First-principles data

## β-gallium oxide in C2/m, no. 12, Mo atom occupying a Ga lattice site, charge 0, spin 3/2, on the Ga site with 6 O at a mean 2.00 Å, about Cs symmetry, nucleus: Ga with 4 O at 1.82 to 1.86 Å, 3.37 Å from the atom with the most spin, mean of 2 alike
HSE06 results
remark: the isotropic part lacks core polarization
A_iso(⁶⁹Ga): 21.0 MHz
⁶⁹Ga anisotropic hyperfine parameter b (A∥ = a + 2b): 0.90 MHz

## wurtzite gallium nitride in P63mc, no. 186, Au atom occupying a Ga lattice site, charge 0, spin 1, about Cs symmetry, nucleus: Ga with 4 N at 1.93 to 1.95 Å, 3.32 Å from the atom with the most spin, mean of 2 alike
DD-PBE0 on HSE06 geometries results
remark: the ground state is unsure; the isotropic part lacks core polarization
A_iso(⁶⁹Ga): -27.7 MHz
⁶⁹Ga anisotropic hyperfine parameter b (A∥ = a + 2b): -0.60 MHz